Computed values

surface step Ni(CH2CHCH2)* + H* → Ni* + CH3CHCH2* on the Ni/Si-terminated NiSi(111) surface
functional: r²SCAN+rVV10//rev-vdW-DF2
remark: the same calculation in rev-vdW-DF2 missed its lab check; the saddle is only one stage's, and another may be higher; DFT didn't follow the whole path
E_a relative to separately adsorbed reactants: 1.50 eV

amorphous Al2O3 with 7.2 OH/nm², reaction GeCl4 → GeCl3* + Cl*, 1.11 nm² of surface per supercell
functional: optB88-vdW//r²SCAN+rVV10
remark: not checked against measurements; a product has no bond to the surface, and might desorb; one patch of a glass that a learned potential made; the slab has a lower form
adsorbed-product state energy with respect to the isolated reactants: -1.09 eV

monoclinic hafnium oxide, Ru at an interstitial site (Ru(i)), charge -1, spin 1/2, about C1 symmetry, nucleus: Hf with 7 O at 2.11 to 2.29 Å and 1 Ru at 2.72 Å, 2.72 Å from the atom with the most spin
functional: HSE06
remark: hardly checked against measurements for such a metal; this charge is never the stable one; the isotropic part lacks core polarization
isotropic hyperfine coupling constant of ¹⁷⁷Hf: -6.95 MHz
b(¹⁷⁷Hf) in A∥ = a + 2b: -0.49 MHz

amorphous In-Ga-Zn oxide (In:Ga:Zn = 1:2:1), Ga atom (neighbours O at 1.87, 1.87, 1.88 and 1.93 Å; nearest metal Ga at 3.05 Å; 4.06 Å from the defect) at an O vacancy (charge +1; the missing O was bonded to 1 In and 2 Ga; nearest metals Ga at 1.7 Å, In at 2.0 Å, Ga at 2.4 Å, Zn at 2.7 Å and Ga at 3.6 Å)
functional: LAK on r²SCAN geometries
remark: not checked against measurements; a learned potential made the glass; the isotropic part lacks core polarization; this form is never the stable one in HSE06
Fermi contact term of the ⁶⁹Ga nucleus: 56.2 MHz
⁶⁹Ga hyperfine tensor eigenvalue closest to zero: 53.9 MHz
principal ⁶⁹Ga hyperfine coupling constant of intermediate magnitude: 54.1 MHz
⁶⁹Ga hyperfine coupling A_zz (largest-magnitude principal value): 60.6 MHz

clean Ru(0001), C atom (in C10H9Ru; bonded to H, 2 C and Ru; one of 7 alike) of reacted RuCp2 (split into C10H9Ru (on Ru) and H (on Ru)), adsorbed at an areal density of 0.99/nm²
functional: PBEsol ΔSCF on r²SCAN+rVV10 geometries
remark: its lab check passed, but had no case like this; other products may be lower
C 1s core-level binding energy relative to E_F (calibrated against one experimental peak): 284.40 eV

elementary step CH3CHCH2* → CH2CHCH2* + H* on the Si-terminated (011) surface of PtSi (axes b < a < c)
functional: r²SCAN+rVV10//rev-vdW-DF2
remark: the same calculation in rev-vdW-DF2 missed its lab check; no saddle, as the path falls straight to the products
energy of the highest point on the proposed path relative to the adsorbed reactant: 1.21 eV
highest energy on the proposed pathway, relative to the vapor-phase reactant: -0.85 eV

substitutional Si atom in the top layer of Pt(111)
functional: BEEF-vdW on rescaled rev-vdW-DF2 geometries
remark: the same calculation in rev-vdW-DF2 missed its lab check on pure metals
substitution energy of Si for Pt relative to bulk Si and bulk Pt: -1.40 eV
energy of segregation from the corresponding site 4.6 Å deep to this site (negative if favorable): -0.12 eV

fully CH3-capped Si(111) (1:1 ratio of CH3 to top-layer Si), etch step (*Si)3Si(CH3) + H2O(g) + H2O(g) → (*Si)3Si(OH) + CH4(g) + H2O(g) (H2O replacing CH3, with a second H2O as the proton's relay), simulation box with 1.15 nm² in-plane area
functional: r²SCAN+rVV10
remark: its k-points omit Γ, so the gap may be too wide
computed initial thin-slab band gap including surface states: 1.38 eV
computed thin-slab energy gap at the reaction saddle point, taking surface states into account: 1.36 eV
computed electronic gap of the thin product slab (surface states included, no gas-phase products present): 1.37 eV